- Sr4Cu2Al3 (C2/m), (110) surface, 15.5 Å film: DFT-HSE06 density of states N(E) averaged over approximately EF ± 0.2 eV 0.555 states/eV per atom
- Ti3PdAl2, (100) film, thickness ≈ 10 Å, indexed as {110} in the underlying tetragonal cell, Zn substituted for the outermost Al: DFT-r2SCAN (remark: doubtful) density of states N(E) averaged over approximately EF ± 0.2 eV 0.718 states/eV per atom, spin polarisation in the vicinity of the Fermi level -1.25 %, highest spin magnetic moment among all atomic sites 1.194 μ_B
- Ba5RhAu2 (Pbam): DFT-PBEsol Debye temperature ΘD from the average sound velocity 124.6 K
- ZrMnGe, (001) film, around 14 Å in thickness, indices relative to the ordered structure's axes, outermost Zr exchanged for Hf: HSEsol magnetic moment 0.9 μB/atom
- (100) tetragonal HfZrAg surface (#129), slab thickness = 7.7 Å: HSE12 computed band gap 0.0 eV
- ScInAlN3 (P2/m), neutral N vacancy (next to 1 Al, 3 In and 2 Sc), 48-atom cell: DFT-r2SCAN computed widest gap in the density of states around EF 1.752 eV, computed electronic gap between occupied and empty levels 0.000 eV
- MgSnGeO3 (Cm): DFT-HSE06 computed band gap 2.6 eV
- hexagonal BiSF (#186), neutral F vacancy, 24-atom cell, chemical potentials of the pure elements: DFT-HSE06 (remark: doubtful: it includes the strain energy of another functional's geometry) formation enthalpy 4.2 eV
- C54 TiGe2 (Fddd), (001) surface, 4.4 Å film: WC density of states N(E) averaged over approximately EF ± 0.2 eV 0.730 states/eV per atom
- tetragonal Pd5Ag4 (#139): DFT-r2SCAN cell volume per atom 16 Å^3/atom
- monoclinic La4Co2ZnCd2 (#6): MACE-MPA-0 (machine-learned potential) bulk modulus K 46 GPa
- rhombohedral OsTlO3 (#148), neutral Tl antisite on the Os site, calculated in a cell of 40 atoms: HSEsol (remark: doubtful) computed widest gap in the density of states around EF 0.498 eV
- Nb8Pd, (001) film, around 14 Å thick, {110} surface in the parent cubic setting, substitutional Ta on the outermost Nb sites: MS-B86bl density of states N(E) averaged over approximately EF ± 0.2 eV 1.016 states/eV per atom
- Li3Ag2O4 (C2/m): MACE-MPA-0 (machine-learned potential) bulk modulus K 64 GPa
- Y3CuAl5 (P-62m), (10-10) surface, 12.0 Å film: DFT-PBEsol (remark: doubtful) density of states N(E) averaged over approximately EF ± 0.2 eV 0.502 states/eV per atom
- tetragonal Co4Pt4Ni (#139): DFT-r2SCAN density of states N(E) averaged over approximately EF ± 0.4 eV 0.880 states/eV per atom, spin polarisation in the vicinity of the Fermi level -53.65 %, highest spin magnetic moment among all atomic sites 2.026 μ_B